## SiO₂ on a Si(110) substrate, Si dangling bond (backed by three Si, a centre of the Pb family) near the interface, 1.0 Å from interface 1 on the Si side
TASK results
remark: one site in one model; the same calculation in HSE06 failed its lab check
thermodynamic charge-state transition energy (0/-1) from the top of the silicon valence band: 0.64 eV

## undercoordinated Si atom with three Si neighbours near the interface of a HfO₂/SiO₂ stack on Si(001), d = 0.7 Å into Si, interface 4: lower Si(001)/SiO₂
HISS results
remark: one site in one model; the same calculation in HSE06 failed its lab check
thermodynamic charge-state transition energy (+1/0) from the top of the silicon valence band: 0.00 eV
thermodynamic charge-state transition energy (0/-1) from the top of the silicon valence band: 1.11 eV